Compound; Symmetry; Theory; Remark; Electron spin polarization in an energy window around EF [%]
Fe2RuCo3Ga6; C2/m; r²SCAN; doubtful: two programs disagree under PBEsol; -15.99